Computed values

Crystal, Space group, System, Method, Remark, Result, experiment
Al2Te2BrI, Cm, "As at the Te position (site 1 of 2), 1 out of 12", rVV10, -, ΔE_sub 1.35 eV, -
trirutile zinc tantalate, -, -, PBEsol, -, E_f -2.56 eV per atom, -
orthorhombic perovskite lanthanum gallate, -, "Ge at the O position (site 1 of 2), 1 out of 24", B1WC, -, calculated widest DOS gap near the Fermi level EF 2.895 eV; calculated energy gap between occupied and unoccupied states 2.895 eV, "undoped LaGaO3 (orthorhombic perovskite, Pnma): band gap 4.4 eV"
intermetallic Nb3Au2, I4/mmm, "Ca at the Au position, 1 out of 10", PBEsol, -, density of states N(E) averaged over approximately EF ± 0.4 eV 0.663 states/eV per atom, -
intermetallic Ta3WMn2, -, "(101)-oriented slab, ~12 Å thick ({310} of the parent cubic lattice)", r²SCAN, -, net spin moment 0.34 μB/atom, -
intermetallic Fe4Pt(110) surface, I4/m, 4.6 Å thick, HISS, -, calculated band gap Eg 0.00 eV, -
RhPCl2, -, "As substituting for P in a sheet, 1 in 9", HSE03, doubtful, ionization potential (IP) 7.63 eV, -
cesium sodium gold fluoride Cs2NaAuF6, I4/mmm, -, DD-RSH-CAM, doubtful, calculated widest DOS gap near the Fermi level EF 6.391 eV, -
intermetallic AgCu8(10-11) surface, R-3, 7.6 Å thick, r²SCAN, -, calculated band gap Eg 0.00 eV, -
intermetallic Ca3Pt4Ga2(110) surface, C2/m, 7.8 Å thick, vdW-DF-cx, doubtful, density of states N(E) averaged over approximately EF ± 0.2 eV 0.439 states/eV per atom, -
dicalcium nitride, -, "(11-20)-oriented slab, thickness of about 7 Å, with substitution of the outermost Ca by Ba", PBEsol, -, average distance from each atom to its closest neighbor 2.321 Å; vertical height h between the lowest and highest atoms 6.002 Å; nearest-neighbor distance between a substituted site and the rest of the film 2.367 Å, -
Ca3Ga2Ge4, C2/m, "As substituting for Ge (next to 1 Ga and 2 Ge), 1 in 12", HSE06, -, density of states N(E) averaged over approximately EF ± 0.4 eV 0.192 states/eV per atom, -
intermetallic TaCo6Al5(010) surface, Cmmm, 6.1 Å thick, r²SCAN, doubtful, surface energy γ 2.10 J/m², -
intermetallic Hf2MnIn(110) surface, P4/mmm, 8.9 Å thick, PBEsol, -, density of states N(E) averaged over approximately EF ± 0.2 eV 0.885 states/eV per atom, -
magnesium zinc tungsten oxide MgZn2WO6, R3, "Cu at the Zn position (3-fold site), 1 out of 8", r²SCAN+D3(BJ), -, net spin magnetization integrated over the cell 1 Bohr magnetons; highest spin magnetic moment among all atomic sites 0.658 Bohr magnetons, -
Li8Rh4AlGa3, P-43m, "Cd substituting for Ga, 1 in 6", SCAN, -, density of states N(E) averaged over approximately EF ± 0.4 eV 0.310 states/eV per atom, -
BaLaZnNbO6, P1, "neutral O vacancy (site 2 of 6), 40-atom cell", HSE06, -, calculated widest DOS gap near the Fermi level EF 2.540 eV; calculated energy gap between occupied and unoccupied states 2.540 eV, -
copper zinc oxide Cu5ZnO8, F-43m, "neutral Zn antisite on the Cu site (6-fold site), 28-atom supercell", r²SCAN, -, mean radial shift ⟨Δr⟩ of the defect's first neighbours (negative if inward) 0.071 Å; largest displacement magnitude among host-lattice atoms 0.102 Å, -
intermetallic Ca2La2Ru, P4/mmm, "neutral Ca antisite on the La site, 30-atom supercell", r²SCAN+SOC, -, density of states N(E) averaged over approximately EF ± 0.4 eV 0.882 states/eV per atom, -
rocksalt cadmium oxide, -, "S at the O position, 1 out of 16", BLYP, -, density of states N(E) averaged over approximately EF ± 0.4 eV 0.207 states/eV per atom, -
In3Al3NP5, P3m1, "Ga at the Al position (site 1 of 3), 1 out of 9", PET-OMat-S (machine-learned potential), -, ΔE_sub 0.43 eV, -
SnGe2Si5, P3m1, "Co substituting for Si (site 4 of 10), 1 in 30", HSE06, -, density of states N(E) averaged over approximately EF ± 0.4 eV 0.102 states/eV per atom, -
intermetallic HfNb3In2, P1, -, r²SCAN, -, bulk modulus B 137 GPa, -
Cs2AuBi, Cmcm, "Te substituting for Bi, 1 in 8", r²SCAN, "doubtful: the moment doesn't fit the electron count, so bands are partly filled on this k-mesh", calculated widest DOS gap near the Fermi level EF 0.693 eV; calculated energy gap between occupied and unoccupied states 0.000 eV, -
intermetallic Sr3RhIn3Sn2(10-10) surface, P-62m, 13.3 Å thick, r²SCAN, -, density of states N(E) averaged over approximately EF ± 0.2 eV 0.619 states/eV per atom, -
intermetallic TaRu2In(110) surface, Fm-3m, 6.7 Å thick, BEEF-vdW, -, surface energy γ 2.13 J/m², -
magnesium orthovanadate, Cmce, "Ir at the vanadium position, 1 out of 4", LDA, doubtful, calculated widest DOS gap near the Fermi level EF 1.743 eV, "undoped Mg3V2O8 (Cmce): optical gap 3.85 eV (fundamental absorption boundary, optical absorption)"
intermetallic TaMnFeSn(110) surface, F-43m, 6.4 Å thick, r²SCAN+rVV10, -, highest spin magnetic moment among all atomic sites 3.826 Bohr magnetons, -
intermetallic V3W3Mo2(100) surface, Immm, 6.1 Å thick, r²SCAN+rVV10+SOC, -, work function φ 4.14 eV, -
Cd3SSeTe, Imm2, -, GLLB-SC, -, calculated Eg^dir 1.263 eV, -
tantalum niobium tungsten carbide Ta2NbWC3, R3m, "Cr at the Nb position, 1 out of 4", HSE06, -, ΔE_sub 2.20 eV, -
Pt6Ge3Si(010) surface, Amm2, 3.5 Å thick, HSE03, -, ionization potential (IP) 5.08 eV, -